Compound  Space group  Case  Functional  Remark  Result
BeAg2I4  I-42m  (101) surface, 16.7 Å film  r²SCAN+D4+SOC  doubtful: it includes the strain energy of another functional's geometry  surface energy 0.16 J/m2
alpha-Bi$_{2}$Rh  -  (010) slab, t$_{film}$ = 10.2 Å  r2SCAN  -  work function 4.34 eV
Al$_{3}$Pd$_{2}$Y  P6/mmm  Pd$_\text{Al}^{0}$, 54-atom supercell  r2SCAN  -  mean outward shift of the defect site's first shell of neighbours 0.016 Å; largest shift of a host atom 0.137 Å
CuYP  -  thin film exposing the (11-20) face, thickness ≈ 8 Å, indices referred to the ordered cell, Au substituted for the outermost Cu  HISS  -  density of states within about 0.2 eV of the Fermi level 0.320 states/eV per atom
Ga$_{4}$N$_{3}$As  Pmn2$_{1}$  -  r2SCAN  -  lattice constant a 3.336 Å; lattice constant b 11.98 Å; lattice constant c 5.459 Å
RuHfSb  F-43m  (110) slab, t$_{film}$ = 4.4 Å  PBEsol+DMFT  -  largest lasting moment of a d shell in the paramagnet 0.172 μB; largest instantaneous moment of a d shell 1.466 μB; mass enhancement of the quasiparticles 1.114
ordered Rb$_{0.5}$K$_{1.5}$NaAs  P3m1  (11-20) slab, t$_{film}$ = 8.0 Å  HLE16  -  electron affinity 2.02 eV
Nb$_{3}$TiZr$_{2}$N$_{6}$  P3m1  Ti$_\text{Nb}^{0}$ (site 2 of 3), 48-atom supercell  r2SCAN  -  density of states within about 0.4 eV of the Fermi level 0.364 states/eV per atom